{"formula": "Ba4SSe3", "sg": "Cmmm", "xc": "PET-OMAD-S+D3(BJ) (machine-learned potential)", "Voigt–Reuss–Hill shear modulus [GPa]": 22.84, "Hill-averaged Young's modulus [GPa]": 58.48, "νH": 0.280, "longitudinal sound velocity vl (polycrystalline) [km s⁻¹]": 3.818, "transverse wave speed cT in a polycrystalline solid [km s⁻¹]": 2.110, "elastic-constant Debye temperature TD [K]": 218.0}
{"formula": "CaCu", "sg": "Pm-3m", "xc": "DFT-HSE06", "calculated bandgap [eV]": 0.0}